Crystal  Case  Method  Remark  Result
Σ5 (430)/(100)[001] asymmetric tilt grain boundary in bcc Nb  -  r²SCAN  may depend on the cell's size  largest interstitial void radius, measured to the nearest nucleus 2.21 Å
Σ65 (970)[001] symmetric tilt grain boundary in bcc Mo  -  r²SCAN  -  largest interstitial void radius, measured to the nearest nucleus 2.03 Å
Σ9 (110) twist grain boundary in fcc Ir  -  r²SCAN  -  largest interstitial void radius, measured to the nearest nucleus 2.17 Å
the asymmetric 52.2° grain boundary (3 -4 0)/(2 -11 10) (Σ75) in bcc W  -  r²SCAN  -  largest interstitial void radius (void center to nearest nucleus) 2.26 Å
fault with a displacement of approximately [0.28 -0.32 0.39] that started as the 1/2[1 -1 1] antiphase boundary on the (2 3 1) plane of CsCl-type IrAl  -  r²SCAN  it slid to another displacement vector as it relaxed  largest interstitial void radius (void center to nearest nucleus) 1.92 Å
the (40-43)[1-210] symmetric tilt grain boundary in hcp Ru  -  r²SCAN  -  largest interstitial void radius, measured to the nearest nucleus 2.11 Å
the Σ5 (430)/(100)[001] asymmetric tilt grain boundary in fcc Rh  -  r²SCAN  -  largest interstitial void radius, measured to the nearest nucleus 2.15 Å
asymmetric 61.9° grain boundary (1 -5 5)/(-7 -1 1) (Σ17) in fcc Cu  -  r²SCAN  -  largest interstitial void radius (void center to nearest nucleus) 2.08 Å
Σ99 [1-10](771) symmetrical tilt boundary of an FCC Ag bicrystal  -  r²SCAN  a lower structure may exist; may depend on the cell's size  largest interstitial void radius, measured to the nearest nucleus 2.27 Å
Σ49 (853)[-111] symmetric tilt grain boundary in fcc Al  -  r²SCAN  -  largest interstitial void radius, measured to the nearest nucleus 2.26 Å
the (30-34)[1-210] symmetric tilt grain boundary in hcp Ti  -  r²SCAN  r2SCAN puts another bulk phase lower  largest interstitial void radius, measured to the nearest nucleus 2.06 Å
asymmetric 52-degree grain boundary with boundary planes (-8 -3 1) and (4 1 1) in theta-phase CuAl2  -  r²SCAN  -  largest interstitial void radius (void center to nearest nucleus) 2.17 Å
the Σ3 (441)/(225)[1-10] asymmetric tilt grain boundary in bcc Ta  -  r²SCAN  a lower structure may exist; may depend on the cell's size  largest interstitial void radius, measured to the nearest nucleus 2.20 Å
Σ3 (112)[1-10] symmetric tilt grain boundary in L12 Al3Sc  -  r²SCAN  -  largest interstitial void radius, measured to the nearest nucleus 2.17 Å
asymmetric 35.4° grain boundary (1 -4 1)/(-11 -4 5) (Σ27) in CsCl-type RuAl  -  r²SCAN  -  largest interstitial void radius (void center to nearest nucleus) 2.19 Å
Σ17 (530)[001] symmetric tilt GB of CsCl-type RhAl  -  r²SCAN  -  largest interstitial void radius, measured to the nearest nucleus 2.18 Å
Σ25 (710)[001] symmetric tilt grain boundary in rock-salt TiN  -  r²SCAN  -  largest interstitial void radius, measured to the nearest nucleus 2.99 Å
Σ3 [1-10] (441)/(225) asymmetrical tilt grain boundary in diamond-structure silicon  -  r²SCAN  -  largest interstitial void radius, measured to the nearest nucleus 2.61 Å
(30-34) twin boundary in TaN with the WC structure  -  r²SCAN  a lower structure may exist  largest interstitial void radius, measured to the nearest nucleus 2.09 Å
Σ3 [1-10] (110)/(114) asymmetrical tilt grain boundary in diamond-structure germanium  -  r²SCAN  may depend on the cell's size  largest interstitial void radius, measured to the nearest nucleus 3.06 Å
(310) twin boundary in NiSi with the MnP structure  -  r²SCAN  -  largest interstitial void radius, measured to the nearest nucleus 2.08 Å
asymmetric 50.1° grain boundary (2 -3 0)/(-2 8 -7) (Σ39) in CsCl-type NiAl  -  r²SCAN  -  largest interstitial void radius (void center to nearest nucleus) 2.05 Å
Σ43 (335)[1-10] symmetric tilt grain boundary in fluorite NiSi2  -  r²SCAN  -  largest interstitial void radius, measured to the nearest nucleus 2.34 Å
(21-33) twin in hcp Re  -  r²SCAN  -  largest interstitial void radius, measured to the nearest nucleus 2.08 Å
asymmetric 45.0° grain boundary (4 -4 1)/(-1 -14 10) (Σ99) in fluorite CoSi2  -  r²SCAN  -  largest interstitial void radius (void center to nearest nucleus) 2.39 Å
the Σ11 (113)[1-10] symmetric tilt grain boundary in rock-salt TaC  -  r²SCAN  -  largest interstitial void radius, measured to the nearest nucleus 2.00 Å
the Σ11 (441)/(-2-25)[1-10] asymmetric tilt grain boundary in fcc Au  -  r²SCAN  a lower structure may exist; may depend on the cell's size  largest interstitial void radius, measured to the nearest nucleus 2.34 Å
(122) TB in C54 TiSi2  with a the shortest axis and c the longest  r²SCAN  -  largest interstitial void radius, measured to the nearest nucleus 2.18 Å